First-principles data

formula & system & method & remark & C_Q(⁷¹Ga) [MHz] & quadrupole asymmetry parameter η \\
\hline
amorphous InGaZnO4 (cooled at 3 K/ps) & Ga atom (bonded to 4 O; 3.10 Å from the defect) at an O vacancy (charge +2; the missing O was bonded to 1 In, 1 Ga and 2 Zn; nearest metals Zn at 2.1 Å, Zn at 2.3 Å, In at 2.5 Å, Zn at 3.0 Å and Ga at 3.1 Å) & DFT-r2SCAN & such values missed their lab check; a learned potential made the glass; includes a lasting rearrangement of the glass & -21.3 & 0.58 \\